| crystal | case | method | remark | gallium-71 quadrupolar coupling C_Q [MHz] | quadrupolar asymmetry parameter η_Q |
|---|---|---|---|---|---|
| amorphous mixed oxide of indium, gallium and zinc in the atomic proportions 1:4:1 | Ga atom (bonded to 5 O; 3.97 Å from the defect) at interstitial H (charge -1; as a hydroxyl; nearest metals Ga at 2.5 Å, Zn at 2.5 Å, Ga at 2.5 Å, Ga at 2.5 Å and Ga at 2.7 Å) | r2SCAN meta-GGA | such values missed their lab check; a learned potential made the glass; metals trap two of the electrons, and in HSE06 such forms are almost never as stable as charge +1; includes a lasting rearrangement of the glass | 16.5 | 0.44 |